We ran MVS on AgNi3Cu2 (P-3m1) (on the lattice of CoNi3Cu2) and found that its density of states within about 0.4 eV of the Fermi level is 0.937 states/eV per atom, its spin polarisation near the Fermi level is -68.41 % and its largest spin moment on one atom is 0.515 μB.

We ran LDA on NiSi (#12) (cell parameters taken from NiGe) and found that its density of states within about 0.2 eV of the Fermi level is 0.374 states/eV per atom.

When CoAuCu2In8 (I4/mmm) is calculated with MS-PBEl, the density of states within about 0.4 eV of the Fermi level is 0.458 states/eV per atom.

When Hf2TaSe4Te2 (#12) ([010]–[001] shear strain: +0.75%) is calculated with r²SCAN+D3(BJ), the mean distance to the nearest neighbour is 2.664 Å, the shortest distance from Se to its first shell of neighbours is 2.621 Å and the longest distance from Se to its first shell of neighbours is 2.699 Å.

When MgLaIrGe2 (#119) (+2.4% uniaxial strain parallel to [001]) is calculated with PET-MAD-S 1.6 (machine-learned potential), the volume is 19.7 Å³/atom.

When Ba3SiS4O (R3m) (at 2 GPa) is calculated with r2SCAN, the theoretical smallest direct gap is 3.258 eV.

When CdSe (Cmcm) is calculated with rev-vdW-DF2, the density of states within about 0.2 eV of the Fermi level is 0.077 states/eV per atom.

When CuPo (#216) is calculated with PBEsol, the elastic constant C44 is 6.64 GPa, the Poisson's ratio (Hill average) is 0.469, the longitudinal speed of sound in a polycrystal is 2.708 km/s, the transverse speed of sound in a polycrystal is 0.654 km/s and the elastic Debye temperature is 74.25 K.